Computed values

formula & case & method & remark & result \\
\hline
hafnon (hafnium silicate) & Cu_Hf, charge +1, spin 2, about C1 symmetry, nucleus: O with 1 Si at 1.62 Å, 1 Cu at 2.06 Å and 1 Hf at 2.17 Å, 2.06 Å from the atom with the most spin & DD-PBE0 on HSE06 geometries & a lower, rearranged state exists & ¹⁷O hyperfine coupling (Axx + Ayy + Azz)/3 -12.7 MHz; anisotropic ¹⁷O hyperfine coupling constant b (A∥ = a + 2b) -7.50 MHz; ¹⁷O quadrupolar coupling constant CQ 5.04 MHz; ∫(ρ↑ − ρ↓) dV over the atom's Voronoi cell 0.169 electrons \\
fluorinated wurtzite ZnO(0001), with 5.6 bridging F per nm² & etch step *ZnF2 + *O + HF(g) + H2O(g) → *ZnF2-F + *O-H + H2O(g), where F is shared with Zn and Zn (HF splitting its H-F bond over ZnF2 and O, with H2O as the proton's relay), 1.08 nm² slab cell & rev-vdW-DF2//r²SCAN+rVV10 & not checked against measurements; a higher saddle may lie on the way; the barrier may be largely the molecule's release from another site; the polar slab has an unscreened field & activation barrier relative to the adsorbed state 1.25 eV; ETS relative to the separated reactants -0.65 eV \\
reaction Ru(cymene)(tmm)* → Ru(cyclo[C(CH(CH3)2)CHCHC(CH2)CHCH])(tmm)* + H* on Ru(0001) precovered with 3.8 NH per nm² & 1.59 nm² cell, cymene: p-cymene, tmm: trimethylenemethane & r²SCAN+rVV10//rev-vdW-DF2 & the same calculation in rev-vdW-DF2 missed its lab check on clean surfaces' barriers & Ea from the adsorbed reactant 0.27 eV; difference in gas-referenced transition-state energy between the covered and clean surfaces (covered − clean) 0.80 eV \\
monoclinic hafnium oxide & Ba_Hf–Sn_Hf, spin-1/2 center with charge -1 and roughly C1 symmetry & PBEsol on HSE06 geometries & - & total barium spin population 0.02 electrons; total hafnium spin population -0.01 electrons; total oxygen spin population 0.99 electrons; total tin spin population 0.00 electrons \\